Computed values

Compound  System  Theory  Remark  Distance from the attacked Zn to the leaving O [Å]  Distance from the attacked Zn to the molecule's Cl [Å]  Distance from the molecule's Cl to the transferred H [Å]  Distance from the leaving O to the transferred H [Å]
amorphous Zn2SiO4  reaction Zn-O + HCl → Zn-Cl + H-O of one molecule with one Zn-O bond, at one 2.04 Å bond picked for a low transition state, with the attacked Zn bonded to 5 O, and the leaving O to 1 Si and 2 Zn at angles of 104° and 125° to the bond, in the product  r²SCAN+rVV10  a learned potential made the glass; other bonds change too; the molecule falls apart with no barrier  2.57  2.52  2.02  0.99